Calculated properties

r2SCAN gives the tetragonal copper tantalum palladium telluride Cu2TaPdTe4(100) surface (P-42m) a work function of 4.6 eV.
PBEsol predicts that the hexagonal aluminum tantalum nitride AlTa3N4(10-11) surface (P63/mmc) has a work function of 4.1 eV.